tetragonal Ti4CoCu (P4/mmm, No. 123) | r²SCAN | elastic modulus c11 243 GPa | elastic modulus c12 68.5 GPa | elastic modulus c13 108 GPa | elastic modulus c33 183 GPa | elastic modulus c44 87.0 GPa | elastic modulus c66 58.6 GPa
orthorhombic V6PtGa5 (Immm, No. 71) | r²SCAN | elastic modulus c11 164 GPa | elastic modulus c12 103 GPa | elastic modulus c13 143 GPa | elastic modulus c22 247 GPa | elastic modulus c23 85.2 GPa | elastic modulus c33 157 GPa
cubic CuAlCr4S8 (F-43m, No. 216) | r²SCAN | elastic modulus c11 152 GPa | elastic modulus c12 71.4 GPa | elastic modulus c44 53.6 GPa
trigonal BaNbTeO6 (P-31c, No. 163) | r²SCAN | elastic modulus c11 189 GPa | elastic modulus c12 124 GPa | elastic modulus c13 42.1 GPa | elastic modulus c33 85.1 GPa | elastic modulus c44 28.0 GPa | elastic modulus c15 13.1 GPa
cubic CaYPd2 (Fm-3m, No. 225) | r²SCAN | elastic modulus c11 124 GPa | elastic modulus c12 56.9 GPa | elastic modulus c44 28.9 GPa
monoclinic La2Ti2O7 (P21, No. 4) | r²SCAN | elastic modulus c11 305 GPa | elastic modulus c12 143 GPa | elastic modulus c13 111 GPa | elastic modulus c22 230 GPa | elastic modulus c23 71.1 GPa | elastic modulus c33 186 GPa
trigonal HfAl4C4 (P-3m1, No. 164) | r²SCAN | elastic modulus c11 382 GPa | elastic modulus c12 124 GPa | elastic modulus c13 70.7 GPa | elastic modulus c33 397 GPa | elastic modulus c44 127 GPa | elastic modulus c14 11.8 GPa
monoclinic Ca8Mg2Ag (C2/m, No. 12) | r²SCAN | elastic modulus c44 9.7 GPa | elastic modulus c55 7.0 GPa | elastic modulus c66 11.7 GPa | elastic modulus c15 -2.2 GPa | elastic modulus c25 3.2 GPa | elastic modulus c35 -1.4 GPa
tetragonal Ni6SnTeSe (I4mm, No. 107) | r²SCAN | elastic modulus c11 196 GPa | elastic modulus c12 91.0 GPa | elastic modulus c13 101 GPa | elastic modulus c33 182 GPa | elastic modulus c44 63.5 GPa | elastic modulus c66 59.7 GPa
monoclinic FeNi2 (C2/m, No. 12) | r²SCAN | elastic modulus c11 319 GPa | elastic modulus c12 173 GPa | elastic modulus c13 125 GPa | elastic modulus c22 253 GPa | elastic modulus c23 160 GPa | elastic modulus c33 325 GPa
orthorhombic TiNbB2 (Amm2, No. 38) | r²SCAN | elastic modulus c44 202 GPa | elastic modulus c55 197 GPa | elastic modulus c66 250 GPa
tetragonal Ag4SnSe5 (I4/m, No. 87) | r²SCAN | elastic modulus c11 92.0 GPa | elastic modulus c12 38.2 GPa | elastic modulus c13 46.6 GPa | elastic modulus c33 128 GPa | elastic modulus c44 18.7 GPa | elastic modulus c66 26.5 GPa
monoclinic InAlF6 (C2/m, No. 12) | r2SCAN+rVV10 | elastic modulus c46 6.1 GPa
BaAuSn2Ge (I4mm) | r²SCAN | elastic modulus c11 94.9 GPa | elastic modulus c12 44.1 GPa | elastic modulus c13 41.5 GPa | elastic modulus c33 96.8 GPa | elastic modulus c44 36.8 GPa | elastic modulus c66 26.9 GPa
monoclinic Y2AuGa (P21/m, No. 11) | r²SCAN | elastic modulus c44 64.2 GPa | elastic modulus c55 31.9 GPa | elastic modulus c66 60.2 GPa | elastic modulus c15 11.9 GPa | elastic modulus c25 -4.0 GPa | elastic modulus c35 -5.0 GPa
orthorhombic MnPt4Zn5 (Pmma, No. 51) | r²SCAN (remark: elastically unstable) | elastic modulus c11 266 GPa | elastic modulus c12 114 GPa | elastic modulus c13 98.1 GPa | elastic modulus c22 255 GPa | elastic modulus c23 154 GPa | elastic modulus c33 218 GPa
monoclinic C7H17NaO10 (P21, No. 4) | r2SCAN+rVV10 | elastic modulus c46 -2.9 GPa
triclinic Sr16Ti12O39 (P1, No. 1) | r2SCAN+U | elastic modulus c24 0.1 GPa | elastic modulus c25 0.1 GPa | elastic modulus c26 0.1 GPa | elastic modulus c34 0.2 GPa | elastic modulus c35 -0.1 GPa | elastic modulus c36 -0.2 GPa
Hf2ZrIrAu2Al3 (Amm2) | r²SCAN | elastic modulus c44 66.9 GPa | elastic modulus c55 104 GPa | elastic modulus c66 102 GPa
monoclinic Ni7Pt3 (C2/m, No. 12) | r²SCAN | elastic modulus c44 123 GPa | elastic modulus c55 75.2 GPa | elastic modulus c66 107 GPa | elastic modulus c15 15.3 GPa | elastic modulus c25 0.2 GPa | elastic modulus c35 -25.6 GPa
tetragonal Ba2Ca2As2O (I4/mmm, No. 139) | r2SCAN+rVV10 | elastic modulus c11 109 GPa | elastic modulus c12 33.7 GPa | elastic modulus c13 22.4 GPa | elastic modulus c33 91.8 GPa | elastic modulus c44 24.1 GPa | elastic modulus c66 54.8 GPa
triclinic C8H20AlNO (P-1, No. 2) | r2SCAN+rVV10 | elastic modulus c45 0.7 GPa | elastic modulus c46 -1.6 GPa | elastic modulus c56 1.3 GPa
tetragonal CaHfTiIr2 (I-4m2, No. 119) | r²SCAN | elastic modulus c11 155 GPa | elastic modulus c12 128 GPa | elastic modulus c13 105 GPa | elastic modulus c33 211 GPa | elastic modulus c44 32.2 GPa | elastic modulus c66 53.4 GPa
Ca2Au3Si (Pmm2) | r²SCAN | elastic modulus c11 63.2 GPa | elastic modulus c12 42.9 GPa | elastic modulus c13 46.0 GPa | elastic modulus c22 163 GPa | elastic modulus c23 78.4 GPa | elastic modulus c33 153 GPa